{"compound": "In2 S1 Sn1 (110) surface", "space_group": "I-42d", "system": "t_film = 4.4 Å", "method": "MS0", "electron affinity [eV]": 3.61}
{"compound": "Ir2 Sb2 Ta1 Y1 (100) surface", "space_group": "Pmn2_1", "system": "t_film = 11.2 Å", "method": "LDA", "electron affinity [eV]": 3.96}